First-principles data

am-InGaZnO4, O atom (bonded to 2 In, 1 Ga and 1 Zn; 2.61 Å from the defect) at interstitial H (charge -1; as H on metal; nearest metals Zn at 1.6 Å, Ga at 1.7 Å, Zn at 3.0 Å, Zn at 3.2 Å and Ga at 3.3 Å)
functional: r2SCAN
remark: not checked against measurements; a learned potential made the glass; usually not the lowest form at this charge; without the cell's charged background, about 0.2 eV higher per unit of positive charge; with the core hole its sign may differ
O 1s XPS binding energy shift (initial-state approximation) referenced to the mean of all O sites in the defect-free film: -0.15 eV
initial-state O 1s core-level binding energy shift relative to the same atom in the defect-free structure: -0.20 eV